{"formula": "BaSrAu6Ga4", "sg": "P6/mmm", "xc": "WC", "remark": "doubtful: it includes the strain energy of another functional's geometry", "mixing enthalpy with respect to P6/mmm SrAu3Ga2 and P6/mmm BaAu3Ga2 [meV per atom]": -0.151}